Crystal	Space group	System	Method	Remark	Result	experimental value
Ba4H4At3Br	I4mm	-	r²SCAN	-	directionally averaged hole effective mass (harmonic mean) 0.670 m_e	-
Ba-Mg compound Ba4Mg	#87	-	r²SCAN	-	lowest zone-centre optic mode frequency (negative when imaginary) 42.75 cm^-1	-
zinc-blende aluminum monophosphide	-	+3.6% strain applied along the [111] axis	GGA-PBEsol	-	lowest zone-centre optic mode frequency (negative when imaginary) 413.9 cm^-1; average high-frequency dielectric constant 8.404; n_∞ (orientational average) 2.899; signed birefringence (n_ε − n_ω) 0.054	unstrained AlP (F-43m): electronic permittivity = 7.54; unstrained AlP (zincblende, F-43m): refractive index = 3 (at 500 nm)
InGa2Al2P5	I-4m2	-	PET-MAD-S 1.6 (machine-learned potential)	-	modulus of rigidity (Hill average) 44.45 GPa; Young's modulus (Voigt–Reuss–Hill average) 111.8 GPa; C11 144.4 GPa; C12 27.92 GPa; C13 56.97 GPa; C33 117.9 GPa	-
Ni-Pt-Al compound NiPt3Al8	#221	-	GGA-PBEsol	-	bulk modulus B_0 134 GPa	-
NaAuBaTeSe	#3	-	GGA-PBEsol	-	bulk modulus B_0 26 GPa	-
boron monoselenide	#166	+1.6% isotropic strain within the (0001) plane	rev-vdW-DF2	without LO-TO splitting	highest Γ-point phonon frequency 1025 cm^-1	-
magnesium zinc cadmium chloride Mg3ZnCd2Cl6	#12	-	rVV10	doubtful: it includes the strain energy of another functional's geometry	formation energy from the elements -1.4 eV per atom	-